First-principles data

Within LAK on r2SCAN geometries, an In atom (bonded to 5 O; 3.60 Å from the defect) at an O vacancy holding two H (charge +2; as one H on metal and a hydroxyl; the missing O was bonded to 1 In and 2 Ga; nearest metals Ga at 1.9 Å, Ga at 2.1 Å, In at 2.3 Å, Zn at 2.9 Å and Zn at 3.1 Å) in a-InGaZnO4 (remark: such values missed their lab check, which had only other elements; a learned potential made the glass; includes a lasting rearrangement of the glass) is found to have a C_Q (e²qQ/h) of ¹¹⁵In of -110 MHz.
Within DFT (r2SCAN), an In atom (bonded to 5 O; 2.65 Å from the defect) at interstitial H (charge +1; as a hydroxyl; nearest metals Ga at 2.4 Å, In at 2.7 Å, In at 2.8 Å, Ga at 2.9 Å and Zn at 3.0 Å) in amorphous phase of In-Ga-Zn-O with 2:1:1 cation stoichiometry (remark: such values missed their lab check, which had only other elements; a learned potential made the glass) is found to have a C_Q (e²qQ/h) of ¹¹⁵In of 235 MHz and a η_Q of 0.83.